Simulation summary

TaN (P-6m2), Na migration by the interstitial mechanism / DFT-r2SCAN / Bader charge of Na in the lowest-energy configuration: 0.67 e / local magnetic moment on Na in the most stable configuration: 0 μ_B / ΔV_rel (ground state): 13.5 Å3 / minimum Na-N distance in the ground state: 1.89 Å / minimum Na-Ta distance in the ground state: 2.34 Å
Nb4N3 (I4/mmm, no. 139), substitutional Na on the Nb site, most favorable crystallographically distinct site / DFT-r2SCAN / QTAIM atomic charge q(Na): 0.81 e / μ(Na): 0 μ_B / trace of the relaxation volume tensor: 0.8 Å3 / nearest Na–N separation: 2.25 Å